[hybrid DFT (HSE06)] monoclinic Cd₂Zn₂Se₃Te [No. 6]: distance from zinc to the closest atom in its first coordination shell = 2.467 Å, longest center-to-vertex distance in the Zn coordination polyhedron = 2.688 Å